Simulation summary

rVV10 predicts that Si2Te2I (space group P-1) has a lattice parameter a of 6.954 Å, a unit-cell edge length b of 7.463 Å and a c lattice constant of 7.840 Å. r²SCAN gives La5B2N4O2 (space group No. 2) a lattice parameter a of 3.651 Å, a unit-cell edge length b of 6.510 Å and a c lattice constant of 9.044 Å. r²SCAN gives In substituting for Pb (site 2 of 2) in MgPb2SSe2 (space group Imm2) (10% In) a lattice parameter a of 4.073 Å, a unit-cell edge length b of 5.945 Å, a c lattice constant of 12.57 Å, an average distance from the impurity site to the 6 nearest atoms of 2.957 Å and a ΔV/V (per-atom volumes) of -0.979 %. r²SCAN predicts that Mo substituting for In in CuInTe2 (space group I-42d) (1 in 8) has a lattice parameter a of 6.213 Å, a c lattice constant of 12.42 Å, an average distance from the impurity site to the 4 nearest atoms of 2.653 Å and a ΔV/V (per-atom volumes) of -1.224 %. r²SCAN predicts that CaLa3Se4 (space group Cmmm) has a lattice parameter a of 8.602 Å, a unit-cell edge length b of 12.13 Å and a c lattice constant of 4.279 Å. r²SCAN gives Ga substituting for Ge in Ag2ZnGeSe4 (space group I-4) (1 in 5) a lattice parameter a of 5.994 Å, a c lattice constant of 11.02 Å, an average distance from the impurity site to the 4 nearest atoms of 2.413 Å and a ΔV/V (per-atom volumes) of -0.290 %. r²SCAN predicts that substitutional tantalum on the niobium site (Ta_Nb) (site 2 of 2) in BiNbO4 (space group No. 2) (1/4 substitution) has a lattice parameter a of 5.552 Å, a unit-cell edge length b of 7.660 Å, a c lattice constant of 7.928 Å, an average distance from the impurity site to the 6 nearest atoms of 2.007 Å and a ΔV/V (per-atom volumes) of -0.304 %. r²SCAN predicts that Pd2In3 (space group No. 164) (remark: doubtful: the k-mesh, or the interpolation on it, may be too coarse) has a lattice parameter a of 4.550 Å and a c lattice constant of 5.565 Å. Experiment gives Pd2In3 (P-3m1) a = 4.52, c = 5.49 Å (D5_13). r²SCAN gives NbRhPtPd (space group No. 119) a lattice parameter a of 3.946 Å and a c lattice constant of 7.787 Å. r²SCAN predicts that substitutional copper on the magnesium site (Cu_Mg) in Mg2AuIn (space group No. 123) (1/16 substitution) has a lattice parameter a of 3.305 Å, a c lattice constant of 7.241 Å, an average distance from the impurity site to the 13 nearest atoms of 3.023 Å and a ΔV/V (per-atom volumes) of -1.893 %. r²SCAN gives substitutional platinum on the copper site (Pt_Cu) in ZrCuGe (space group No. 129) (1/8 substitution) a lattice parameter a of 3.838 Å, a c lattice constant of 6.708 Å, an average distance from the impurity site to the 12 nearest atoms of 2.755 Å and a ΔV/V (per-atom volumes) of 1.201 %. r²SCAN gives Zr substituting for Hf (site 3 of 4) in Hf4TaNb3N8 (space group Pm) (1 in 8) a lattice parameter a of 7.622 Å, a unit-cell edge length b of 3.056 Å, a c lattice constant of 7.656 Å, an average distance from the impurity site to the 6 nearest atoms of 2.265 Å and a ΔV/V (per-atom volumes) of 0.213 %. r²SCAN gives substitutional sulfur on the oxygen site (S_O) in SrRuOsO6 (space group No. 149) (x_S = 5.56%) (remark: doubtful) a lattice parameter a of 5.284 Å, a c lattice constant of 5.301 Å, an average distance from the impurity site to the 2 nearest atoms of 2.296 Å and a ΔV/V (per-atom volumes) of 2.772 %. r²SCAN+rVV10 gives WMo3S4Te4 (space group No. 8) a lattice parameter a of 27.61 Å, a unit-cell edge length b of 3.360 Å and a c lattice constant of 5.794 Å. GGA-PBEsol gives FePt2Ni8 (space group No. 12) a lattice parameter a of 12.84 Å, a unit-cell edge length b of 3.585 Å, a c lattice constant of 5.672 Å, a mass per unit volume of 12.11 g/cc, a mean distance to the closest neighbouring atom of 2.449 Å and a ∠(a, c) of the conventional cell of 106.0 deg. r²SCAN predicts that YSc4InN6 (space group No. 156) has a lattice parameter a of 3.258 Å and a c lattice constant of 15.82 Å. r²SCAN predicts that substitutional nickel on the silver site (Ni_Ag) in Zr6AuAg (space group No. 200) (1/4 substitution) has a lattice parameter a of 5.509 Å, an average distance from the impurity site to the 12 nearest atoms of 3.032 Å and a ΔV/V (per-atom volumes) of -0.980 %. r²SCAN gives substitutional yttrium on the niobium site (Y_Nb) (site 1 of 2) in HfNb2Si2C5 (space group No. 8) (1/6 substitution) a lattice parameter a of 5.750 Å, a unit-cell edge length b of 3.319 Å, a c lattice constant of 14.10 Å, an average distance from the impurity site to the 4 nearest atoms of 2.308 Å and a ΔV/V (per-atom volumes) of 2.356 %. r²SCAN gives Ca2Pt7GaP3 (space group No. 22) a lattice parameter a of 5.663 Å, a unit-cell edge length b of 5.666 Å and a c lattice constant of 27.15 Å. r²SCAN gives substitutional lanthanum on the barium site (La_Ba) in Ba2Au (space group No. 139) (1/18 substitution) a lattice parameter a of 4.047 Å, a c lattice constant of 15.15 Å, an average distance from the impurity site to the 9 nearest atoms of 3.590 Å and a ΔV/V (per-atom volumes) of -1.413 %. r²SCAN predicts that substitutional lithium on the platinum site (Li_Pt) in L11 PtCu (1/16 substitution) has a lattice parameter a of 2.716 Å, a c lattice constant of 12.69 Å, an average distance from the impurity site to the 12 nearest atoms of 2.647 Å and a ΔV/V (per-atom volumes) of -0.787 %. HSE gives Li2MnBr5 (space group No. 8) a lattice parameter a of 10.66 Å, a unit-cell edge length b of 8.707 Å and a c lattice constant of 6.275 Å. r²SCAN gives Ti substituting for Mn (next to 4 Mn and 4 Sn) in Mn2CoSn (space group F-43m) (1 in 16) (remark: doubtful: the run may have ended in a false, metastable or unconverged electronic or spin state) a lattice parameter a of 6.214 Å, an average distance from the impurity site to the 8 nearest atoms of 2.712 Å and a ΔV/V (per-atom volumes) of 0.520 %. r²SCAN predicts that Li substituting for Cu in Ti5Cu (space group Cmmm) (1 in 6) has a lattice parameter a of 4.044 Å, a unit-cell edge length b of 11.95 Å, a c lattice constant of 4.048 Å, an average distance from the impurity site to the 12 nearest atoms of 2.894 Å and a ΔV/V (per-atom volumes) of 0.826 %.